Computed values

Crystal, Case, Method, Remark, Shortest Cl(adsorbate)–Ru(surface) bond length [Å], max. Cl-Ru bond length (adsorbate-substrate) [Å], Height above the topmost non-hydrogen atom of the adsorbate-free surface [Å]
adsorbate-free Ru(0001), "Cl atom (bonded to 3 Ru of the surface) of reacted HCl (split into Cl (on Ru) and H (on Ru)), coverage 0.99 per nm²", r2SCAN+rVV10, other products may be lower, 2.46, 2.48, 1.9